First-principles data

Compound; Symmetry; Case; Method; Remark; Result
C₂H₅(ads) → CH₃(ads) + CH₂(ads) on NiSi(010) (Ni–Si termination, axis order b < a < c); -; -; RPBE//rev-vdW-DF2; -; forward barrier Ea,fwd, referenced to the adsorbed reactant 2.23 eV
aqueous [Mo(NH₃)(H₂O)₅]³⁺ ion; -; spin-3/2 octahedral complex; B3LYP-D4/C-PCM with 12 explicit outer waters; -; "dav(Mo–N_ammine) 2.202 Å; average Mo–OH₂ bond length 2.140 Å; number of H-bonds donated by the solute to the outer waters 11; nHB accepted from outer-shell waters 2"
diamond cubic Si; Fd-3m; interstitial vanadium (V, which isn't a vacancy), charge +1, spin 2, about D2d symmetry; HSE06 hybrid DFT; the ground state is unsure; "total silicon spin population 1.21 electrons; total vanadium spin population 2.79 electrons"
pristine surface of amorphous InGaZnO₄; -; C atom (bonded to O and Co, and to O of the surface) of intact adsorbed CoCp(CO)2, adsorbed at an areal density of 0.86/nm²; PBEsol ΔSCF on r2SCAN+rVV10 geometries; "not checked against measurements; one small patch, and a learned potential made the glass; a bond of the surface opens; less sure, as electrons probably drifted into a level that the hole pulls down"; core-level C 1s binding-energy shift (relative to C bonded to O and Co in gaseous CoCp(CO)2) 0.34 eV
hydrogen-free a-SiOC containing 9 at.% carbon (Si₄₂C₁₀O₆₄ cell); -; one HCl molecule; r2SCAN+rVV10; "not checked against measurements; the glass is a bond-switching model; for the intact gas, which may also react with the glass; in some cells the top is approximate, as no saddle converged"; "5-cell median of the bottleneck energy on the easiest permeation path through the glass, relative to the permeant in vacuum 0.63 eV; ZPVE-corrected permeation energy barrier (top of the easiest percolation path through the glass, free gas taken as zero, median over 5 cells) 0.72 eV; overall diffusion barrier along the optimal minimum-energy path (MEP) through the glass, referenced to the lowest-energy site (5-cell median) 1.13 eV; ZPE-corrected diffusion barrier (highest point on the lowest-barrier path through the glass, relative to the most stable site, median of 5 cells) 1.17 eV"
Ru(0001) (clean surface); -; inhibitor layer of aniline (bound by aniline → C6H6N* + ½ H2), grafting density 0.6 molecules/nm², 1.57 nm² simulation cell; r2SCAN+rVV10; -; "fractional coverage based on van der Waals radii 0.25; diameter of the largest pinhole in the layer 8.2 Å; mean vertical distance from the surface to the molecules' topmost atoms 2.6 Å"
HZO; Pc; N in an interstitial position, C1-symmetric defect in the +1 charge state, polar orthorhombic host with alternating hafnium and zirconium (001) planes; HSE06 at r2SCAN's lattice; -; shortest N–O bond length at the defect 1.391 Å
bare W(110); -; "reaction Hf(OiPr)4 → Hf(OiPr)3* + OiPr* (Hf(OiPr)4 = tetraisopropoxohafnium) at a full inhibitor layer of acetic acid (bound by AcOH → C2H3O2* + ½ H2; 7.4 per nm²), less one molecule per cell,, 1.48 nm² cell, gas at 10 Pa"; transition-state theory on optB88-vdW//r2SCAN+rVV10; "not checked against measurements; a higher saddle may lie on the way; the inhibitors move aside, over an unknown barrier; the product can fall back, so it assumes a further step that takes 1 s; with estimated vibrations"; "log₁₀ of the net reaction rate per surface site (s⁻¹) at 150 °C, side reactions ignored -39.3; log₁₀ of the net reaction rate per surface site (s⁻¹) at 250 °C, side reactions ignored -32.9; log₁₀ of the net reaction rate per surface site (s⁻¹) at 350 °C, side reactions ignored -29.4"
aqueous silicon–oxygen bond hydrolysis facilitated by 1,2-diaminoethane in the Si(CH₃)(OH)₂–OSiH₃ cluster representing a low-κ organosilicate; -; 3 added explicit waters, c(etchant) = 1 mol/L, along the associative path; ωB97M-V/C-PCM//B3LYP-D4; this method missed its lab check; "overall free-energy barrier ΔG‡ (25 °C, largest climb from the reactants or any earlier minimum) 61.2 kJ/mol; lg(k/s⁻¹) per bond from Eyring theory at 25 °C and c(etchant) = 1 mol/L 2.1"
C-type yttrium oxide; -; Y vacancy, charge +2, spin 3/2, on the Y site with 6 O at a mean 2.28 Å, about C2 symmetry, nucleus: O with 3 Y at 2.28 to 2.40 Å, with the most spin, mean of 2 alike; HSE06 hybrid DFT; "the state is in doubt; the ground state is unsure"; local p-channel spin population (PAW-sphere projection) 0.694 electrons
gallium nitride; -; Al in an interstitial position, +3 charge state, excluding phonon scattering by free carriers, isotropic average; r2SCAN + T-matrix and Boltzmann transport; "this method missed its lab check on dopants that give free carriers; the defect's scattering is probably a little low"; "defect concentration nd that lowers κL by 10% at 300 K 2.4e+18 cm^-3; defect concentration nd that lowers κL by 50% at 300 K 3.3e+19 cm^-3"
N on O's site with added F near the interface of amorphous SiO2 on amorphous InGaZnO4 (model 2); -; 3.5 Å into the amorphous InGaZnO4 from interface 1; TASK; "one site in one model; includes a wider rearrangement of the stack; an unsure charge correction; the same calculation in HSE06 missed its lab check"; "+3/+1 trap level above the valence band edge of amorphous InGaZnO₄ 1.41 eV; +3/-2 trap level above the valence band edge of amorphous InGaZnO₄ 1.32 eV"
SiO₂ on Si(001), model 4; -; Si dangling bond (backed by three Si, a centre of the Pb family) near the interface, 1.3 Å into the Si from interface 1, total charge 0, reaction: Si• + H2 → Si-H + H; r2SCAN + harmonic transition-state theory; "one path at one site in one model; the released atom ends up bonded, not free; only H's modes are counted; no tunnelling; the same calculation in HSE06 missed its lab check"; "forward H/D kinetic isotope effect at 125 °C 4.5; forward H/D kinetic isotope effect at 400 °C 2.8; hydrogen-to-deuterium isotope effect on the backward reaction rate at 125 °C 2.9; hydrogen-to-deuterium isotope effect on the backward reaction rate at 400 °C 2.0"
AlN(0001) with 3/4 ML NH₂ and 1/4 ML NH₃ on the top-layer Al atoms; -; (1,3-cyclohexadiene)(p-cymene)ruthenium adsorbed, A = 1.00 nm² per cell; r2SCAN+rVV10; "crowded by its periodic images; the polar slab has an unscreened field"; "Δμ per cell on adsorption (positive for positive end outward) -0.01 e Å; vibrational zero-point term in the adsorption energy 0.00 eV; adsorption entropy from harmonic vibrational frequencies at 250 °C and 1 bar -191 J/(mol K)"
the gas-phase dissociative electron attachment e⁻ + BH(OH2) → BH⁻ + H2O; -; -; r2SCAN-D4//ωB97X-D3(BJ); "not checked against measurements; a structure keeps a stray imaginary mode; the neutral has a lower form"; minimum energy thermochemically required for the reaction at 0 K 0.01 eV
gaseous ZnF(acac)⁺; -; doublet, cation of: (acetylacetonato)fluorozinc; ωB97X-D3(BJ); -; zero-point vibrational energy (ZPVE) 3.080 eV